First-principles data

ordered Sn₁.₂₅Si₀.₇₅C (space group P3m1) by r²SCAN => mass density 5.637 g/cm3, mean nearest-neighbour distance 2.183 Å, a 3.268 Å, c 23.12 Å, average C-site bond length (4 nearest neighbors) 1.992 Å
CoPtPd₂ (space group I4̄m2) by r²SCAN => mass density 13.62 g/cm3, mean nearest-neighbour distance 2.718 Å, a 3.852 Å, c 7.672 Å, average Pd-site bond length (12 nearest neighbors) 2.720 Å
MnNbO3 (space group R-3c) by r²SCAN => mass density 5.594 g/cm3, mean nearest-neighbour distance 2.039 Å, a 5.363 Å, c 14.01 Å, average Mn-site bond length (3 nearest neighbors) 2.038 Å
ordered Ge₀.₅Sn₀.₅Hf₃C₃ (space group R3m) by r²SCAN => mass density 9.299 g/cm3, mean nearest-neighbour distance 2.183 Å, a 3.520 Å, c 66.60 Å, avg. 1NN shell distance (Hf site) 2.158 Å
TaS2 (space group P-6m2) by r2SCAN+D3(BJ) => mass density 7.006 g/cm3, mean nearest-neighbour distance 2.467 Å, a 3.321 Å, c 24.32 Å, average S-site bond length (3 nearest neighbors) 2.467 Å [expt.: TaS2 (trigonal): density 7.1 g/cm³ (powder, pyknometric)]
Hf₂PdZn (space group Fm3̄m) by PBEsol => mass density 12.48 g/cm3, mean nearest-neighbour distance 2.837 Å, a 6.553 Å, average Hf-site bond length (8 nearest neighbors) 2.837 Å
Rh3CuAl2 (space group P3m1) by r²SCAN => mass density 8.707 g/cm3, mean nearest-neighbour distance 2.517 Å, a 2.764 Å, c 12.28 Å, average Rh-site bond length (12 nearest neighbors) 2.703 Å
Mo2CrRuN4 (space group P-3m1), P-3m1 order with 9% unlike pairs by r²SCAN => mass density 8.700 g/cm3, mean nearest-neighbour distance 2.077 Å, a 2.824 Å, c 22.17 Å
LaMoAl₄ (space group Pmma) by r²SCAN => mass density 4.769 g/cm3, mean nearest-neighbour distance 2.696 Å, a 8.351 Å, b 3.889 Å, c 7.350 Å, average Mo-site bond length (8 nearest neighbors) 2.631 Å
MnRu₃Al₂ (space group P4/mmm) by PBEsol (remark: not the ground state) => mass density 8.785 g/cm3, mean nearest-neighbour distance 2.546 Å, a 2.951 Å, c 8.945 Å, avg. 1NN shell distance (Ru site) 2.694 Å
YbPd2 (space group Fd-3m) by r²SCAN => mass density 11.82 g/cm3
Na5LiSbAs (space group R3m) by HSE06 => mass density 2.540 g/cm3, mean nearest-neighbour distance 2.858 Å, a 5.179 Å, c 26.90 Å, avg. 1NN shell distance (Na site) 3.396 Å
Cs4Cu2PSb (space group Amm2) by PBEsol => mass density 4.845 g/cm3, mean nearest-neighbour distance 2.916 Å, a 6.524 Å, b 11.30 Å, c 7.542 Å, average Cs-site bond length (15 nearest neighbors) 3.961 Å
Mn₂Pd₅Si (space group Pbam) by r²SCAN (remark: not the ground state) => mass density 9.558 g/cm3, mean nearest-neighbour distance 2.559 Å, a 5.425 Å, b 10.52 Å, c 4.080 Å, average Pd-site bond length (12 nearest neighbors) 2.771 Å
C₈H₇SbO₂ (space group P2₁) by r2SCAN+D3(BJ) => mass density 2.018 g/cm3, mean nearest-neighbour distance 1.209 Å, a 4.472 Å, b 7.763 Å, c 12.18 Å, ∠(a, c) of the conventional cell 91.15 °
InBN2 (space group P-3m1) by PBEsol => mass density 5.030 g/cm3, mean nearest-neighbour distance 1.599 Å, a 3.621 Å, c 8.934 Å, average B-site bond length (5 nearest neighbors) 1.835 Å
CaLaFe₄Ge₄ (space group P4/mmm) by PBEsol => mass density 7.036 g/cm3, mean nearest-neighbour distance 2.485 Å, a 4.016 Å, c 10.14 Å, average Fe-site bond length (4 nearest neighbors) 2.318 Å
TaW4MoAs6 (space group P3m1) by r²SCAN => mass density 11.40 g/cm3, mean nearest-neighbour distance 2.520 Å, a 3.062 Å, c 26.23 Å, average As-site bond length (4 nearest neighbors) 2.541 Å
Cd2MoWO8 (space group I-4) by HSE06 => mass density 6.909 g/cm3, mean nearest-neighbour distance 1.885 Å, a 5.204 Å, c 11.23 Å, average Cd-site bond length (8 nearest neighbors) 2.430 Å
Zr₃TaC₄ (space group Pm3̄m) by r²SCAN => mass density 8.344 g/cm3, mean nearest-neighbour distance 2.321 Å, a 4.642 Å, average Zr-site bond length (6 nearest neighbors) 2.321 Å
Rh₆ZnPt (space group Cmmm) by r²SCAN => mass density 13.14 g/cm3, mean nearest-neighbour distance 2.681 Å, a 5.392 Å, b 7.638 Å, c 5.385 Å, average Zn-site bond length (12 nearest neighbors) 2.692 Å
Al₂SSeTe (space group Cm) by HSE06 => mass density 3.626 g/cm3, mean nearest-neighbour distance 2.364 Å, a 12.81 Å, b 3.918 Å, c 5.832 Å, ∠(a, c) of the conventional cell 113.7 °
ordered Zr₀.₈Ti₀.₂In (space group P4/mmm) by r²SCAN => mass density 7.670 g/cm3, mean nearest-neighbour distance 3.078 Å, a 3.112 Å, c 22.07 Å, avg. 1NN shell distance (In site) 3.194 Å
Sr₂RuAlSe₆ (space group Fm3̄m) by r²SCAN => mass density 5.233 g/cm3, mean nearest-neighbour distance 2.694 Å, a 9.955 Å, average Se-site bond length (2 nearest neighbors) 2.489 Å